{"formula": "gaseous ScH2(OH)", "case": "name: dihydrido(hydroxo)scandium", "xc": "ωB97M-V without VV10//ωB97X-D3(BJ)", "remark": "not checked against measurements", "α_iso (static, electronic) [Å^3]": 6.91}
{"formula": "gaseous SiOCl(OH)", "case": "name: chloro(hydroxo)oxosilicon", "xc": "ωB97M-V//ωB97X-D3(BJ)", "contribution of oxygen 2p atomic orbitals to the molecular orbital that loses an electron on vertical ionization [%]": 87, "contribution of chlorine 3p atomic orbitals to the molecular orbital that loses an electron on vertical ionization [%]": 7, "contribution of silicon 3p atomic orbitals to the molecular orbital that loses an electron on vertical ionization [%]": 4, "RMS radius of the orbital vacated by vertical ionization [Å]": 1.3}
{"formula": "the gas-phase reaction Al(CH3)3 + Si(NH2)(OSiH3)3 → Al(CH3)2(NH2) + Si(CH3)(OSiH3)3", "case": "second reactant: a molecular model of an amino group on oxide; surface modeled: silicon oxynitride", "xc": "ωB97M-V//ωB97X-D3(BJ)", "κ_Eck at 100 °C for the highest-lying TS": 1, "κ_Eck at 200 °C for the highest-lying TS": 1, "κ_Eck at 300 °C for the highest-lying TS": 1, "κ_Eck at 400 °C for the highest-lying TS": 1}
{"formula": "CsCl-type CaCd", "case": "r2SCAN structure", "xc": "DFT (PBEsol)", "ρ₀λ figure of merit in the constant-mean-free-path approximation [×10⁻¹⁶ Ω m²]": 10.8}
{"formula": "tantalum (Ta)", "sg": "Im3̄m", "case": "point defect Cᵢ, most stable site, C next to 6 Ta, C taken from CH4 with release of H2", "xc": "r2SCAN meta-GGA", "remark": "this method missed its lab check on heats of solution", "solution energy E_sol excluding zero-point energy [eV]": 0.10, "dissolution energy including zero-point vibrational energy [eV]": -0.45}
{"formula": "gaseous MgMe", "case": "name: methylmagnesium", "xc": "ωB97M-V//ωB97X-D3(BJ)", "remark": "not checked against measurements", "ionisation energy (vertical) [eV]": 6.55, "adiabatic ionization energy [eV]": 6.53, "VEA [eV]": 0.80, "adiabatic electron affinity Eea [eV]": 0.87, "VDE of the anion [eV]": 0.85}
{"formula": "interstitial Ba in OSG (SiCOH) (a quarter of bridging linkages CH₂)", "case": "charge +2, mean over cells' lowest sites", "xc": "r2SCAN meta-GGA", "remark": "the glass is a bond-switching model", "net Bader charge of Ba [e]": 1.70, "net spin moment [μ_B]": 0}
{"formula": "low-density amorphous InGaZnO₄ (5.24 g/cm³)", "case": "Ga atom (bonded to 4 O at 1.83 to 1.87 Å), defect-free, quenched sample 2", "xc": "r2SCAN meta-GGA", "remark": "such values missed their lab check; a learned potential made the glass", "⁷¹Ga quadrupolar coupling constant C_Q [MHz]": 11.9, "EFG asymmetry parameter η": 0.83}
{"formula": "freestanding (111)-oriented cubic Fm-3m HfO₂ thin film with a thickness of 5 cation layers", "case": "in-plane lattice relaxed, with areas as cut, bare, held to its symmetry", "xc": "r²SCAN+rVV10", "remark": "not checked against measurements; keeps its phase only while its symmetry is held", "avg. bond length (cation layer no. 1 from the surface, top/bottom avg.) [Å]": 2.165, "avg. bond length (cation layer no. 2 from the surface, top/bottom avg.) [Å]": 2.165, "avg. bond length (cation layer no. 3 from the surface, top/bottom avg.) [Å]": 2.169}
{"formula": "ZrO₂:Ca (Pca2₁, 3.12% cation-site substitution, 1.56% of O sites vacant for charge balance)", "case": "(001) film at -1% biaxial strain, one quasi-random Zr31CaO63 cell, uniform polarization reversal through the tetragonal structure", "xc": "r2SCAN meta-GGA", "remark": "not checked against measurements", "polarization reversal barrier [meV per formula unit]": 33.4, "energy difference between the reversed and initial states at fixed dopant positions [meV per formula unit]": 15.4, "ferroelectric polarization Ps along c, half of the total reversal 2P_s [μC cm⁻²]": 50.1}
{"formula": "gaseous GaMe(SiMe3)", "case": "name: methyl(trimethylsilyl)gallium", "xc": "ωB97X-D3(BJ)", "Ga partial atomic charge (Hirshfeld) [e]": 0.20, "q_Hirshfeld(CH₃) [e]": -0.17, "Hirshfeld charge on the trimethylsilyl ligand [e]": -0.03, "spin population (Hirshfeld) of the gallium atom": 0.71, "Hirshfeld spin population on the methyl ligand": 0.09, "Hirshfeld spin population on the trimethylsilyl ligand": 0.20}
{"formula": "post-reactive complex for TiCl₄ + Al(CH₃)₃ → Ti(CH₃)Cl₃ + Al(CH₃)₂Cl (ligand exchange, gas phase)", "case": "singlet", "xc": "ωB97X-D3(BJ)", "Al–Cl separation for the bond created by the reaction [Å]": 2.27, "Mayer bond order for the aluminum–chlorine bond established in the course of the reaction": 0.64}
{"formula": "β-silicon nitride", "sg": "P6₃/m", "case": "point defect Au_Si, charge 0, spin 1/2, about C1 symmetry, nucleus: N with 3 Si at 1.73 to 1.74 Å, 2.67 Å from the atom with the most spin", "xc": "r²SCAN on HSE06 geometries", "remark": "the ground state is unsure", "¹⁴N nuclear quadrupole coupling constant [MHz]": -2.12, "net spin within the atom's Voronoi cell [electrons]": 0.031}
{"formula": "Ti(NEtMe)4 adsorbed on hydroxylated α-Al2O3(0001), with 15.3 bridging OH per nm²", "case": "coverage 0.73 per nm², intact", "xc": "r²SCAN+rVV10", "remark": "not checked against measurements", "adsorbate binding energy Eb (more negative = stronger binding) [eV]": -1.03}
{"formula": "SiH₂Cl adsorbate on a NiSi(111) slab with Ni/Si termination and 1.9 preadsorbed C5H5 per nm²", "case": "1.54 nm² cell", "xc": "optB88-vdW//rev-vdW-DF2", "remark": "the same calculation in rev-vdW-DF2 missed its lab check on clean surfaces", "reaction energy to form it from the gases SiH₄, HCl and H₂ [eV]": -1.97}
{"formula": "an isolated pair of neutral Li atoms", "case": "lowest electronic state found, the interaction energy over the bare nuclei's repulsion", "xc": "scalar-relativistic r²SCAN", "remark": "not checked against measurements", "Coulomb screening factor for atoms 1.2 Å apart": 0.0362, "Coulomb screening factor for atoms 1.3 Å apart": 0.0318, "Coulomb screening factor for atoms 1.4 Å apart": 0.0272, "Coulomb screening factor for atoms 1.5 Å apart": 0.0220, "Coulomb screening factor for atoms 1.6 Å apart": 0.0169, "Coulomb screening factor for atoms 1.8 Å apart": 0.00713}
{"formula": "single Ir adatom at an Ni-substituted B-type step of Ir(111), with every second edge atom replaced by Ni", "xc": "DFT (PBEsol)", "remark": "the same calculation in r2SCAN+rVV10 missed its lab check on metal adatoms; the added element's arrangement is assumed; one such structure, met by chance", "adsorption energy from the isolated gas-phase atom, surface-incorporated or rearranged configuration [eV]": -8.042}
{"formula": "CH₃N* dissociation into CH₃* and N* on the N-terminated ε-TaN(101̄1) surface", "xc": "harmonic transition-state theory on rev-vdW-DF2", "remark": "this method missed its lab check on barriers", "log10 of the rate constant of the forward reaction in s⁻¹ at 200 °C": -2.3, "log10 of the rate constant of the forward reaction in s⁻¹ at 300 °C": 0.4, "log10 of the rate constant of the forward reaction in s⁻¹ at 400 °C": 2.3, "log10 kb (s⁻¹ per site, unit coverages) at 300 °C": -2.9}
{"formula": "reaction Ru(tmm)(CO)3(g) + H2(g) → Ru(s) + 2 C2H4(g) + 3 CO(g)", "case": "tmm: trimethylenemethane", "xc": "ωB97M-V with measured sublimation enthalpies", "remark": "this method missed its lab check", "298 K reaction enthalpy [eV]": 1.15}
{"formula": "two-atom system of uncharged N and Lu in free space", "case": "lowest electronic state found, spin-unrestricted", "xc": "scalar-relativistic MP2", "remark": "unlike r2SCAN's", "number of spin-up minus spin-down electrons with the atoms 1.6 Å apart": 2}
{"formula": "a shorted capacitor of polar (Pca21) HfO2 (001) between SrO-ended SrVO3(001) electrodes", "case": "8 cation planes thick, cubic perovskite SrVO3 strained to fit the film, abrupt single-domain model, polarization counted from cubic fluorite", "xc": "r²SCAN+rVV10", "remark": "not checked against measurements; the electrode is strained by up to 7.2%", "out-of-plane zero-field polarization of the structure at the film center, relative to cubic fluorite [μC cm⁻²]": 62.4, "out-of-plane strain at the film centre with respect to bulk constrained to the same in-plane lattice [%]": -0.5}
{"formula": "formation of surface-bound Ta(N(CH₃)₂)3 and N(CH₃)₂ fragments from adsorbed Ta(N(CH₃)₂)4 on the (101̄2) face of TaSi₂ terminated by Si atoms", "xc": "rev-vdW-DF2", "remark": "this method missed its lab check", "activation energy from the adsorbed reactant [eV]": 0.54}
{"formula": "pristine TiN(100)", "case": "tricarbonyl(2,3-dimethylbutadiene)ruthenium adsorbed on a full inhibitor layer of acetic acid (bound by AcOH → C2H3O2* + ½ H2; 5.6 per nm²), less one molecule per cell,, 1.78 nm² cell", "xc": "transition-state theory on rev-vdW-DF2//r²SCAN+rVV10", "remark": "not checked against measurements; with estimated vibrations", "Arrhenius desorption activation energy of the intact molecule at 250 °C [eV]": 0.94, "log10 of the rate constant for non-dissociative desorption in s⁻¹ at 150 °C": 9.1, "log10 of the rate constant for non-dissociative desorption in s⁻¹ at 250 °C": 11.2, "log10 of the rate constant for non-dissociative desorption in s⁻¹ at 350 °C": 12.7}
{"formula": "gas-phase reaction HfCl(OiPr)3 → HfCl(OiPr)2 + OiPr", "xc": "r²SCAN-D4//PBE0-D3(BJ)", "remark": "not checked against measurements", "BDE_298 [kJ/mol]": 481.8}
{"formula": "Si(001)-(2×1):H surface, apart from the reacting sites", "case": "reaction Ge2H6(g) → Ge2H5* + H* (dissociative adsorption) at neighbouring atoms of two dimers in one row (bare Si and bare Si), 2.36 nm² cell", "xc": "transition-state theory on r²SCAN+rVV10", "remark": "this method missed its lab check on barriers; the saddle may be that of another motion", "log10 k (s⁻¹) for barrier crossing from the adsorbed state, 800 °C": 11.6, "log10 k (s⁻¹) for barrier crossing from the adsorbed state, 1000 °C": 11.6}
{"formula": "dissociative electron attachment to gas-phase NbF₅(PH₃) yielding F⁻ and NbF₄(PH₃)", "xc": "PBE0-D3(BJ)//ωB97X-D3(BJ)", "remark": "not checked against measurements", "thermodynamic threshold energy at 0 K [eV]": 1.95}
{"formula": "Al(111) with 0.9 F per nm² on its terrace", "case": "etch step *AlF2 + *F → AlF3(g) (the Al is an adatom, and takes F from the terrace), 1.10 nm² cell", "xc": "r²SCAN+rVV10", "zero-point correction to the reaction energy to the separated products [eV]": 0.00}
{"formula": "gas-phase dissociative electron attachment e⁻ + SiH3(NHtBu) → SiH2(NHtBu) + H⁻", "xc": "B2GP-PLYP-D3(BJ)//ωB97X-D3(BJ)", "remark": "not checked against measurements", "thermodynamic threshold energy at 0 K [eV]": 3.23}
{"formula": "[Al(C₅H₇O₂)(H₂O)₄]²⁺ in aqueous solution", "case": "octahedral, singlet, ligand bound by 2 carbonyl O; ligand, in any protonation state: acetylacetonate", "xc": "ωB97M-V/SMD//B3LYP-D4 with no outer waters", "HOMO energy [eV]": -9.393, "E_LUMO (possibly a diffuse state) [eV]": 0.233, "continuum-model energy of solvation [kJ/mol]": -859.2, "dipole moment in the center-of-mass frame [D]": 11.71}
{"formula": "ZrO₂:Sr (Pca2₁, 3.12% cation-site substitution, 1.56% of O sites vacant for charge balance)", "case": "(111) film at +1% biaxial strain, one quasi-random Zr31SrO63 cell, uniform polarization reversal with the polar and spacer layers swapping roles", "xc": "DFT (PBEsol)", "remark": "the same calculation in r2SCAN+rVV10 missed its lab check; real films switch at far lower fields", "intrinsic coercive field from the maximum slope of the switching path, forward [MV/cm]": 8.0, "intrinsic coercive field from the maximum slope of the switching path, backward [MV/cm]": 7.4}
{"formula": "amorphous InGaO_x (In/Ga = 1/1)", "case": "In atom (bonded to 6 O at 2.07 to 2.57 Å), defect-free, quenched sample 2", "xc": "HSE06 on r²SCAN geometries", "remark": "such values missed their lab check, which had only other elements; a learned potential made the glass; the sign means little, as η is near 1", "¹¹⁵In quadrupolar coupling constant C_Q [MHz]": -233}
{"formula": "baddeleyite (zirconia)", "case": "point defect Si_Zr, charge -1, spin 1/2, about C1 symmetry, nucleus: Zr with 7 O at 2.04 to 2.28 Å, 3.46 Å from the atom with the most spin", "xc": "DD-PBE0 on HSE06 geometries", "quadrupolar coupling constant of ⁹¹Zr [MHz]": -18.3, "net spin within the atom's Voronoi cell [electrons]": 0.012}